Simulation summary

| Compound | Space group | Case | Method | Remark | Result | measured |
|---|---|---|---|---|---|---|
| rhombohedral Ga6PAs5 | R3 | - | evGW@r²SCAN | - | theoretical widest gap near the Fermi level 1.727 eV; theoretical gap between filled and empty levels 1.727 eV | - |
| Ag2HgSnSe2Te2 | C2 | - | HISS | - | theoretical widest gap near the Fermi level 0.765 eV; theoretical gap between filled and empty levels 0.765 eV | - |
| monoclinic ordered In0.25Ga0.75P0.75As0.25 | Pm | neutral Ga vacancy (V_Ga) (site 3 of 3), periodic cell with 32 atoms | PBEsol | - | theoretical widest gap near the Fermi level 0.832 eV; theoretical gap between filled and empty levels 0.000 eV | - |
| Cs6AlSb3 | P21/m | - | r²SCAN+D3(BJ) | - | theoretical widest gap near the Fermi level 0.953 eV; theoretical gap between filled and empty levels 0.953 eV | - |
| orthorhombic ordered CuIn0.5Al0.5O2 | Imm2 | - | rMS-RPBEl | - | theoretical widest gap near the Fermi level 1.135 eV; theoretical gap between filled and empty levels 1.135 eV | - |
| delafossite LaCuO2 | R-3m | H-on-O substitution (H_O), 1 out of 16 | HSE06 | - | theoretical widest gap near the Fermi level 3.316 eV; theoretical gap between filled and empty levels 0.000 eV | - |
| Nb2O5 | C2/m | Pt substituting for Nb, 1 in 8 | AM05 | doubtful | theoretical widest gap near the Fermi level 0.806 eV | undoped Nb2O5 (phase not stated): band gap 3.4 eV (approximate) |
| rhombohedral ordered Cd0.25Hg0.75Se0.75Te0.25 | R3m | - | PBE0-1/3 | - | theoretical widest gap near the Fermi level 0.820 eV; theoretical gap between filled and empty levels 0.820 eV | - |
| Hf8AgAu7In8 | Fmm2 | close pair | PBEsol | - | theoretical widest gap near the Fermi level 0.269 eV; theoretical gap between filled and empty levels 0.269 eV | - |
| HgZnS2 | I-42d | - | OFR2 | - | theoretical widest gap near the Fermi level 0.643 eV; theoretical gap between filled and empty levels 0.643 eV | - |
| FeF3 | I41/amd | Ru substituting for Fe, 1 in 8 | HSE12s | doubtful | theoretical widest gap near the Fermi level 3.188 eV | - |
| monoclinic ordered Mg2Sn0.5Si0.5O4 | C2/m | neutral Si self-interstitial (Si_i), periodic cell with 28 atoms | DD-RSH-CAM | - | theoretical widest gap near the Fermi level 3.124 eV; theoretical gap between filled and empty levels 3.124 eV | - |
| chalcopyrite ZnSnAs2 | I-42d | P substituting for As, 1 in 16 | HSE06 | - | theoretical widest gap near the Fermi level 0.755 eV; theoretical gap between filled and empty levels 0.755 eV | undoped ZnSnAs2 (I-42d): band gap 0.7 eV |
| orthorhombic Cs2LiMnO4 | Cmc21 | - | HISS | - | theoretical widest gap near the Fermi level 4.519 eV; theoretical gap between filled and empty levels 4.519 eV; largest spin moment on one atom 1.690 μB | - |
| PdGeS2Se | C2/m | - | HSE06 | - | theoretical widest gap near the Fermi level 2.054 eV; theoretical gap between filled and empty levels 2.054 eV | - |
| orthorhombic In3GaAl3As7 | Imm2 | neutral As vacancy (V_As) (site 3 of 7), periodic cell with 28 atoms | r2SCAN | - | theoretical widest gap near the Fermi level 0.233 eV; theoretical gap between filled and empty levels 0.000 eV | - |